{"compound": "Pt2MnSb", "space_group": "#225", "method": "GGA-PBEsol", "lowest Γ-point phonon frequency excluding acoustic modes (imaginary reported as negative) [1/cm]": 62.33}
{"compound": "Tl2SCl4Br2", "space_group": "#139", "method": "DFT-LDA", "lowest Γ-point phonon frequency excluding acoustic modes (imaginary reported as negative) [1/cm]": 24.31}